{"formula": "α-Al2O3", "sg": "R-3c", "case": "Ta_i defect, charge -1, spin 1, about C1 symmetry, nucleus: Al with 3 O at 1.78 to 1.90 Å, 2.61 Å from the atom with the most spin", "xc": "r2SCAN on HSE06 geometries", "remark": "this charge is never the stable one; the ground state is unsure", "aluminum-27 nuclear quadrupole coupling eQV_zz/h [MHz]": -12.2, "Voronoi spin population of the atom [electrons]": 0.097}
{"formula": "aluminum nitride AlN", "case": "(Vac_N–Ge_Al) defect complex, charge -1, spin 1/2, about Cs symmetry, nucleus: Al with 4 N at 1.86 to 1.90 Å, 5.27 Å from the atom with the most spin, mean of 2 alike", "xc": "PBEsol on HSE06 geometries", "remark": "this charge is never the stable one; the sign means little, as η is near 1", "aluminum-27 nuclear quadrupole coupling eQV_zz/h [MHz]": 2.19}